Calculated properties

## Ti3AlC (Pm-3m)
GGA-PBEsol results
electronic DOS in a window of about ±0.2 eV centered on the Fermi energy: 0.585 states/eV per atom

## AuAlSe2 (Pmn21), +2.4% strain applied along the [100] axis
PBE0@PBE results
remark: doubtful: the k-points may have missed a band edge, or a crossing of bands
computed band gap Eg: 1.75 eV

## ordered In0.4Ga0.6P (R3m), -1.5% (0001) biaxial strain
GGA-PBEsol results
lattice parameter a: 3.909 Å
length of lattice vector c: 49.22 Å
calculated density: 4.541 g/cm³
⟨dNN⟩: 2.379 Å
minimum first-shell distance around In: 2.471 Å
longest In bond length in the first coordination shell: 2.536 Å

## HfSi4C5 (P3m1)
PET-OMat-S (machine-learned potential) results
cell volume per atom: 11.6 Å³/atom

## Fe6Co6PtNi (P4mm)
r²SCAN results
electronic DOS in a window of about ±0.4 eV centered on the Fermi energy: 0.545 states/eV per atom
spin polarisation of the electronic states near the Fermi level: -51.60 %
largest local magnetic moment (spin contribution): 3.118 μB

## Li3PS4 (I-42m), +1.5% (110) biaxial strain
MACE-MPA-0 (machine-learned potential) results
cell volume per atom: 20.1 Å³/atom

## MnP-type NiGe, +6.75% [010]/[001] shear strain
PET-MAD-S 1.6 (machine-learned potential) results
E(ε) − E(0): 12.21 meV/atom
shear stress: 4.327 GPa

## TaNbO5 (Pm)
GW (G0W0@PBE) results
computed band gap Eg: 3.44 eV

## ScYN2 (P3m1)
GGA-PBEsol results
lowest zone-centre optic mode frequency (negative when imaginary): 225.4 1/cm
ε∞ (isotropic average): 7.236
long-wavelength index of refraction (isotropic average): 2.690

## LiBi (P4/mmm), at 1 GPa
GGA-PBE results
cell volume per atom: 23.6 Å³/atom

## Cs4CdNi3F12 (R-3m), +1.2% biaxial strain in the (0001) plane
r²SCAN results
net spin moment: 0.30 μB/atom

## CoNi2B3 (C2/m), under an applied pressure of 6 GPa
WC results
electronic DOS in a window of about ±0.4 eV centered on the Fermi energy: 0.362 states/eV per atom

## ZrOSe (P4/nmm)
r²SCAN results
elastic stiffness constant C33: 183.5 GPa
elastic stiffness constant C44: 93.64 GPa
polycrystalline Poisson's ratio ν (Hill average): 0.274
longitudinal wave velocity of the polycrystalline aggregate: 6.132 km/s
S-wave velocity of the polycrystalline material: 3.422 km/s
Debye temperature from elastic constants: 459.8 K

## BaAg2TiSe4 (I222)
PET-MAD-S 1.6 (machine-learned potential) results
cell volume per atom: 27.2 Å³/atom

## Li9Sn4 (P63/mmc)
PET-MAD-S 1.6 (machine-learned potential) results
cell volume per atom: 18.9 Å³/atom

## WC-type MoN (P-6m2)
r2SCAN+rVV10 results
electronic DOS in a window of about ±0.2 eV centered on the Fermi energy: 0.513 states/eV per atom
mean Fermi velocity ⟨vF⟩: 6.635 10⁵ m/s

## ZnSnO3 (R32)
GGA-PBE results
remark: doubtful
hole conductivity effective mass (directional harmonic mean): 1.760 m_0

## AlVN2H (P-6m2), -1% (0001) biaxial strain
PET-OMat-S (machine-learned potential) results
cell volume per atom: 8.8 Å³/atom

## BaFe2ZrO6 (R3)
PET-OMat-S (machine-learned potential) results
isotropic shear modulus μ (Hill approximation): 57.81 GPa
E_VRH: 149.5 GPa
elastic stiffness constant C11: 244.8 GPa
elastic stiffness constant C12: 96.02 GPa
elastic stiffness constant C13: 61.44 GPa
elastic stiffness constant C33: 179.5 GPa

## Nb2TaN3 (P-6m2), lattice parameters set to Nb2VN3 values
GGA-PBEsol results
electronic DOS in a window of about ±0.4 eV centered on the Fermi energy: 0.129 states/eV per atom

## Sn2ZnSe3 (I4/mmm)
rev-vdW-DF2 results
formation enthalpy: -0.41 eV atom⁻¹

## AuCuSn2 (P-3m1), -2.4% uniaxial strain along [0001]
GGA-PBE results
cell volume per atom: 21.5 Å³/atom

## Ge3Si (R3m), -3% biaxial strain in the (10-10) plane
GGA-PBE results
lowest zone-centre optic mode frequency (negative when imaginary): 58.01 1/cm

## Mn3Fe2Ni5 (P4/mmm)
MEAM (force field) results
cell volume per atom: 11.7 Å³/atom